{"compound": "InGaZnO4 (amorphous)", "system": "O atom (of a hydroxyl; neighbours Zn at 2.00 Å (which has 4 O), In at 2.17 Å (5 O); H at 0.970 Å; 0.97 Å from the defect) at interstitial H (charge +1; as a hydroxyl; nearest metals Zn at 2.4 Å, Ga at 2.5 Å, In at 2.8 Å, In at 2.9 Å and Zn at 2.9 Å), broadening of 1 eV, energy axis shifted so the ZnO peak matches experiment", "method": "r2SCAN with half a core hole", "remark": "not checked against measurements; a learned potential made the glass; includes a lasting rearrangement of the glass", "peak cross-section of the O K-edge absorption (1st of 2 peaks) [Mb]": 1.49, "peak cross-section of the O K-edge absorption (2nd of 2 peaks) [Mb]": 0.56}